DFT results

At the r²SCAN level, a (11-20) slab of hexagonal Co3Ni2BeGe3 [P63/mcm, #193] shows a vacuum work function of 4.87 eV. According to r²SCAN, a (210) slab of cubic Mg3GeN [Pm-3m, #221] has a vacuum work function of 3.92 eV. At the r²SCAN level, a (02-21) slab of rhombohedral Zr2W3Re [R-3m, #166] shows a vacuum work function of 4.11 eV. At the r²SCAN level, the (221) surface of Ta6NiRh [Pm-3] (no spin) shows a vacuum work function of 3.96 eV. According to r²SCAN, a (211) slab of tetragonal Ca4MgSn3 [I4/mcm, #140] has a vacuum work function of 3.07 eV. At the r²SCAN level, a (100) slab of tetragonal MnFe6Co4Al [P4/nmm, #129] shows a vacuum work function of 4.81 eV. At the r²SCAN level, the (100) surface of VO2(B) [C2/m] shows a vacuum work function of 5.22 eV. In experiments on VO2 (P21/c), the work function is 4.81 eV. According to r²SCAN, the (20-21) surface of FePd3 [P-3m1] has a vacuum work function of 4.89 eV.